DFT results

1. TaCuS3 (Pnma, No. 62): strained cells' levels (r2SCAN, without spin-orbit coupling) hole deformation potential 2.0 eV
2. NaSbI4 (P2/c, No. 13), temperature: 600, bands: hse06, carriers: holes, doping: 19: strained cells' levels (r2SCAN, without spin-orbit coupling) hole deformation potential 1.3 eV
3. calcium diiodide (CaI2) (P-3m1, No. 164): strained cells' levels (r2SCAN, without spin-orbit coupling) hole deformation potential 1.7 eV
4. GaMg2AgSe4 (Pmn21, No. 31), temperature: 900, bands: hse06, carriers: holes, doping: 19: strained cells' levels (r2SCAN, without spin-orbit coupling) hole deformation potential 1.4 eV
5. LaBiSe3 (Cmcm): strained cells' levels (r2SCAN, without spin-orbit coupling) hole deformation potential 1.4 eV
6. BaSnS3 (Pnma): strained cells' levels (r2SCAN, without spin-orbit coupling) hole deformation potential 1.7 eV
7. ordered Hg0.5Zn0.5S (R3m, No. 160): strained cells' levels (r2SCAN, without spin-orbit coupling) hole deformation potential 2.9 eV
8. Sc3GaO6 (R-3): strained cells' levels (r2SCAN, without spin-orbit coupling) hole deformation potential 1.9 eV
9. ordered MgTe0.75Se0.25 (Pmm2, No. 25), temperature: 600, bands: hse06, carriers: holes, doping: 19: strained cells' levels (r2SCAN, without spin-orbit coupling) hole deformation potential 3.1 eV
10. MgZnSi2As4 (I-4): strained cells' levels (r2SCAN, without spin-orbit coupling) hole deformation potential 1.7 eV
11. wurtz-stannite CdCu2SiSe4: strained cells' levels (r2SCAN, without spin-orbit coupling) hole deformation potential 1.6 eV
12. lakargiite (calcium zirconium trioxide): strained cells' levels (r2SCAN, without spin-orbit coupling) hole deformation potential 2.9 eV
13. In2Te2Se (Cc, No. 9): strained cells' levels (r2SCAN, without spin-orbit coupling) hole deformation potential 2.0 eV
14. Ba9Nb2OCN10 (P-1, No. 2): strained cells' levels (r2SCAN, without spin-orbit coupling) hole deformation potential 1.8 eV
15. InAgBa2O4 (P4/mmm, No. 123): strained cells' levels (r2SCAN, without spin-orbit coupling) hole deformation potential 3.4 eV
16. pyrite-type MgSe2 (Pa-3, No. 205), temperature: 600, bands: hse06, carriers: holes, doping: 19: strained cells' levels (r2SCAN, without spin-orbit coupling) hole deformation potential 1.4 eV
17. Sr2SbBr (R-3m, No. 166), temperature: 900, bands: hse06, carriers: holes, doping: 19: strained cells' levels (r2SCAN, without spin-orbit coupling) hole deformation potential 1.9 eV
18. tetragonal lead(II) titanate (P4mm, No. 99): strained cells' levels (r2SCAN, without spin-orbit coupling) hole deformation potential 2.4 eV
19. In2CaN2 (R-3m, No. 166): strained cells' levels (r2SCAN, without spin-orbit coupling) hole deformation potential 3.3 eV
20. Zn2Ba2Sb2O (P63/mmc, No. 194): strained cells' levels (r2SCAN, without spin-orbit coupling) hole deformation potential 2.3 eV
21. GaZnAgS3 (Cc, No. 9), temperature: 300, bands: hse06, carriers: holes, doping: 19: strained cells' levels (r2SCAN, without spin-orbit coupling) hole deformation potential 1.7 eV
22. corundum-type In2O3 (R-3c): strained cells' levels (r2SCAN, without spin-orbit coupling) hole deformation potential 1.0 eV
23. TiSrGeO5 (P21/c, No. 14): strained cells' levels (r2SCAN, without spin-orbit coupling) hole deformation potential 1.4 eV
24. Cu2ZnSnS4 (Pmn21), temperature: 600, bands: hse06, carriers: holes, doping: 19: strained cells' levels (r2SCAN, without spin-orbit coupling) hole deformation potential 1.9 eV